hafnium zirconium titanium nitride HfZrTi2N4 (R-3m) / PET-MAD-S 1.6 (machine-learned potential) / bulk modulus 229 GPa
yttrium scandium indium nitride Y9Sc2InN12 (C2/m) / PET-OMAD-S (machine-learned potential) / bulk modulus 169 GPa
BGaNP (Pmn21) / r2SCAN meta-GGA / bulk modulus 175 GPa
Al2GaIn2N6Sc (Cm) / DFT (PBE) / bulk modulus 152 GPa
ordered SiAs0.5P0.5 (Cm) / PET-OMat-S+D3(BJ) (machine-learned potential) / bulk modulus 35 GPa
Ga5AsSb4 (Cm) / PET-OMat-S (machine-learned potential) / bulk modulus 46 GPa
Re2Ni4GaAl (C2/m) / PET-OMat-S (machine-learned potential) / bulk modulus 209 GPa
CaScSe2Te2Y (P2/m) / PET-OMat-S+D3(BJ) (machine-learned potential) / bulk modulus 42 GPa
Ru2GeSi (P21) / DFT (PBEsol) / bulk modulus 212 GPa
tantalum molybdenum nitride TaMoN2 (P63/mmc) / PET-OMat-S (machine-learned potential) / bulk modulus 356 GPa
Ni2GaAl2 (P3m1) / DFT (PBEsol) / bulk modulus 144 GPa
ordered Al0.75In0.25N (P-43m) / r2SCAN meta-GGA / bulk modulus 191 GPa
lead aluminum gallium oxide PbAlGaO4 (Cc) / SevenNet-l3i5 (machine-learned potential) / bulk modulus 60 GPa
CGeO4 (Cc) / MACE-MPA-0 (machine-learned potential) / bulk modulus 44 GPa
intermetallic PtNi3Al4 (Cmmm) / PET-OMat-S (machine-learned potential) / bulk modulus 164 GPa
InAl2As2Sb (P3m1) / DFT-LDA / bulk modulus 60 GPa
MoSn3O8 (Cmmm) / SevenNet-l3i5 (machine-learned potential) / bulk modulus 192 GPa
O8SiTiZn4 (F-43m) / DFT (PBEsol) / bulk modulus 188 GPa
magnesium aluminum antimonide Mg4AlSb (R-3m) / PET-MAD-S 1.6 (machine-learned potential) / bulk modulus 44 GPa
GaAl5As3P3 (Pmm2) / DFT (PBE) / bulk modulus 74 GPa
W4FeCoB4 (C2/m) / MACE-MPA-0 (machine-learned potential) / bulk modulus 390 GPa
YSc2InN4 (I-4m2) / PET-OMAD-S (machine-learned potential) / bulk modulus 180 GPa
intermetallic RuCo6 (C2/m) / PET-OMat-S (machine-learned potential) / bulk modulus 155 GPa
Cd2In2MgO8Si (Cm) / SevenNet-0 (machine-learned potential) / bulk modulus 125 GPa
Mg3Zn2O5 (C2/m) / rigid-ion Morse (force field) / bulk modulus 176 GPa
Mg2HgZn2Te5 (R3m) / PET-OMat-S (machine-learned potential) / bulk modulus 36 GPa
I2SSb2Se (Pmc21) / PET-MAD-S 1.6+D3(BJ) (machine-learned potential) / bulk modulus 20 GPa
Al5PAs4 (Imm2) / DFT (PBEsol) / bulk modulus 75 GPa
GeO3SSi (P1) / MACE-MPA-0 (machine-learned potential) / bulk modulus 30 GPa
C12GePb2Si9 (P3m1) / GFN1-xTB (tight binding) / bulk modulus 186 GPa
AsCd2Cl (R3m) / PET-OMat-S (machine-learned potential) / bulk modulus 24 GPa
yttrium scandium indium nitride Y2ScInN4 (R-3m) / DFT (PBE) / bulk modulus 168 GPa